| crystal | space group | system | functional | electronic DOS in a window of about ±0.2 eV centered on the Fermi energy [states/eV per atom] |
|---|---|---|---|---|
| CuClI | P-1 | (100) facet, 8.1 Å thick film | r2SCAN+D4+SOC | 1.022 |